freestanding HfO2 membrane with (111) faces and 5 cation layers, derived from the polar oIII polymorph (Pca2_1), polar axis along c, 4 HF adsorbed on each surface per 45 Å² cell by r2SCAN+rVV10 (remark: not checked against measurements) → spacing between cation layers 1 and 2 (counted from the polarization's positive face) 3.033 Å, spacing between cation layers 2 and 3 (counted from the polarization's positive face) 2.946 Å, spacing between cation layers 3 and 4 (counted from the polarization's positive face) 2.960 Å, spacing between cation layers 4 and 5 (counted from the polarization's positive face) 2.945 Å